a-InGaZnO₄ at a low density of 4.75 g/cm³, Zn atom (bonded to 4 O and 1 H; to 4 O without the defect; 2.13 Å from the defect) at interstitial H (charge -1; as H on metal; nearest metals Zn at 1.6 Å, In at 2.1 Å, Zn at 2.1 Å, Ga at 3.0 Å and In at 3.2 Å) / HSE06 on r2SCAN geometries (remark: such values missed their lab check; a learned potential made the glass; usually not the lowest form at this charge) / electric quadrupole interaction constant C_Q(⁶⁷Zn) 42.1 MHz